Simulation summary

Compound, System, Theory, Remark, Maximum force holding the departing fragment back [eV/Å], Vertical rise of the escaping fragment at the force maximum [Å]
"fluorinated monoclinic HfO2(001), with 7.6 bridging F per nm²", "recoil ejection of HfF from the surface, kick along the outward normal to the group HfF as a whole with ligands that it shared with its neighbours, which has 4 Hf-O, 1 Hf-F and 1 F-Hf bonds to the surface and whose Hf lies 1.13 Å below the highest atom, 1.06 nm² cell at 0 K, one trajectory after a recoil of 14.26 eV, the departing fragment being the kicked atoms with any ligands that hung on them, less any that have broken away", r2SCAN molecular dynamics, "may be off, as the trajectory didn't conserve energy well", 6.47, 2.15